Calculated properties

Q: What does PBEsol give for the (100) facet of silicon(IV) oxide (SiO$_{2}$) (I4$_{1}$/amd) (3.5 Å film)?
A: The electron affinity χ is 3.2 eV.
In experiments on SiO2 (amorphous), the electron affinity is 0.9 eV (298 K).

Task: estimate the PBE result for the (100) facet of magnesium metasilicate (MgSiO$_{3}$) (C2/m) (10.4 Å film).
Answer: ionization potential (IP) 6.5 eV

Task: estimate the r2SCAN+rVV10 result for the (100) facet of AuIn$_{2}$ (P4/nmm) (5.3 Å film) (remark: doubtful: it includes the strain energy of another functional's geometry).
Answer: surface energy 0.8 J/m2

Q: What does PBE give for a neutral F interstitial in Li2TaNbO6 (R3) (40-atom cell)?
A: The maximum host-atom displacement is 0.360 Å.

Q: What does PBEsol give for rock-salt lead monotelluride?
A: The hole conductivity effective mass (directional harmonic mean) is 0.099 m₀ and the maximum phonon frequency at Γ (simulation cell) is 80.33 1/cm.
When it is measured, the hole mass is 0.14 m_e (halite, density-of-states).

Q: What does r2SCAN+SOC give for the (101) facet of titanium diantimonide (TiSb$_{2}$) (I4/mcm) (6.5 Å film)?
A: The N(E) within ~0.2 eV of E$_{F}$ is 0.510 states/eV per atom.

Q: What does PBEsol give for ZrTaMoWSi$_{8}$ (P2)?
A: The V/N is 14 Å^3/atom.

Q: What does PBE+D3(BJ) give for an ultrathin sheet of BiSb$_{3}$SeTe$_{5}$ (Cm) (1 layer)?
A: The heat of formation is -0.1 eV per atom.